When Co on Mg's site in MgZnO2 in Pmc21 (an ordered alloy) is calculated with r2SCAN, the Bader charge on Co for defect charge state q = +2 is 1.73 e, the Bader charge on Co for defect charge state q = +1 is 1.59 e and the Bader charge on Co for defect charge state q = 0 is 1.27 e.
When Co replacing Dy in cubic dysprosium(III) oxide (on the 8a site with 6 O neighbours at a mean 2.28 Å) is calculated with r2SCAN, the Bader charge on Co for defect charge state q = +2 is 1.77 e, the Bader charge on Co for defect charge state q = +1 is 1.67 e, the Bader charge on Co for defect charge state q = 0 is 1.66 e, the Bader charge on Co for defect charge state q = -1 is 1.35 e and the Bader charge on Co for defect charge state q = -2 is 0.72 e.
When the Co_i defect in orthorhombic Si2CN4 in Aea2 is calculated with r2SCAN, the Bader charge on Co for defect charge state q = +2 is 1.24 e, the Bader charge on Co for defect charge state q = +1 is 0.81 e, the Bader charge on Co for defect charge state q = 0 is 0.72 e, the Bader charge on Co for defect charge state q = -2 is 0.79 e and the Bader charge on Co for defect charge state q = -3 is 0.65 e.